| Crystal | Symmetry | Theory | Remark | KAgCdSe$_2$–KAgCdS$_2$ mixing energy (P2/c endmembers as reference) [meV atom⁻¹] |
|---|---|---|---|---|
| K$_2$Ag$_2$Cd$_2$SeS$_3$ | #1 | r²SCAN | doubtful: the cell and its end members may not have kept one structure | 1.227 |
| K2Ag2Cd2Se3S | P1 | optB88-vdW | doubtful: the cell and its end members may not have kept one structure | 0.768 |